Simulation summary

## barium iridium bromide (Ba5IrBr5) (space group C2/m, no. 12)
r²SCAN+rVV10 results
hole mass (at 14° from the normal to the ab plane): 1.1 m_e
hole mass (along b): 1.2 m_e
hole mass (at 14° from a): 5.5 m_e

## C9H11N3O3S2 (space group P-1, no. 2)
r²SCAN+rVV10 results
hole mass (at 7° from b): 4.2 m_e
hole mass (at 21° from [1−1−1]): 11 m_e
hole mass (at 22° from [1−11]): 18 m_e

## CdAmTiSbO7 (space group Imma, no. 74)
r²SCAN results
hole mass (along b): 2.1 m_e
hole mass (along a): 6.3 m_e

## rubidium gold thorium telluride (RbAuThTe3) (space group Cmcm, no. 63)
r²SCAN+rVV10 results
hole mass (along a): 0.23 m_e
hole mass (along c): 1.0 m_e
hole mass (along b): 6.3 m_e

## CuZnTi(PO4)3 (space group R3c)
r²SCAN results
hole mass (in the ab plane): 2.2 m_e
hole mass (along c): 13 m_e

## rubidium erbium niobium oxide (Rb3ErNb2O8) (space group P-3m1, no. 164)
r²SCAN results
hole mass (in the ab plane): 4.0 m_e
hole mass (along c): 3.8 m_e

## RbGd2CuSeS3 (space group Cmcm)
r²SCAN results
hole mass (along a): 0.42 m_e
hole mass (along c): 1.6 m_e
hole mass (along b): 12 m_e

## Na3Sr3Sb2P (space group P-62m, no. 189)
r²SCAN+rVV10 results
hole mass (in the ab plane): 1.8 m_e
hole mass (along c): 0.15 m_e

## C2H12F6N2Si (space group Pnnm, no. 58)
r²SCAN+rVV10 results
hole mass (along a): 9.9 m_e

## gamma-glycine (C2H5O2N) (space group P31, no. 144)
r²SCAN+rVV10 results
hole mass (in the ab plane): 44 m_e
hole mass (along c): 2.9 m_e

## thallium selenide (Tl2Se3) (space group C2/c, no. 15)
r²SCAN+rVV10 results
hole mass (along b): 0.53 m_e
hole mass (at 2° from c): 0.66 m_e
hole mass (at 2° from the normal to the bc plane): 3.0 m_e

## C32H40N2S2 (space group P-1, no. 2)
r²SCAN+rVV10 results
hole mass (along [1−11]): 0.62 m_e
hole mass (at 26° from a): 31 m_e

## aluminum bismuth phosphide (Al2BiP) (space group I-42d, no. 122)
r²SCAN+rVV10 results
hole mass (in the ab plane): 0.72 m_e
hole mass (along c): 0.38 m_e

## silver copper zinc fluoride (AgCuZnF6) (space group P-31c, no. 163)
r²SCAN results
hole mass (in the ab plane): 3.7 m_e
hole mass (along c): 3.0 m_e

## Tm(OH)2Cl (space group Pnma)
r²SCAN+rVV10 results
hole mass (along c): 0.76 m_e
hole mass (along a): 3.3 m_e
hole mass (along b): 4.2 m_e

## Ga2(HPO3)3·4H2O (space group P21)
r²SCAN results
hole mass (along b): 23 m_e
hole mass (along [101]): 24 m_e

## Hf2ON2 (space group P1, no. 1)
r²SCAN results
hole mass (at 5° from [110]): 0.96 m_e
hole mass (at 22° from [011]): 2.3 m_e
hole mass (at 19° from [1−11]): 6.7 m_e

## ordered Na0.5Li0.5PbBr3 (space group R3, no. 146)
r²SCAN+rVV10 results
hole mass (in the ab plane): 1.2 m_e
hole mass (along c): 1.6 m_e

## PbSbF7 (space group P-1, no. 2)
r²SCAN+rVV10 results
hole mass (at 24° from the normal to the bc plane): 3.3 m_e
hole mass (at 3° from [1−1−1]): 4.2 m_e
hole mass (at 2° from [01−1]): 22 m_e

## Sr4MgFe2O6S2 (space group P-4m2)
r²SCAN results
hole mass (in the ab plane): 1.3 m_e

## K2Cd(SeO4)2·2H2O (space group P-1, no. 2)
r²SCAN results
hole mass (at 9° from the normal to the ab plane): 4.5 m_e
hole mass (at 11° from a): 7.0 m_e
hole mass (at 12° from the normal to the ac plane): 20 m_e

## lithium silver selenide (Li5AgSe3) (space group C2/c, no. 15)
r²SCAN results
hole mass (along c): 0.38 m_e
hole mass (along b): 1.2 m_e
hole mass (normal to the bc plane): 5.4 m_e

## CsSrAsSe4 (space group P21/m, no. 11)
r²SCAN+rVV10 results
hole mass (along b): 0.35 m_e
hole mass (at 3° from [10−1]): 9.4 m_e
hole mass (at 17° from [101]): 17 m_e

## MgCl2·6H2O (space group C2/m)
r²SCAN+rVV10 results
hole mass (along b): 1.8 m_e
hole mass (along a): 8.7 m_e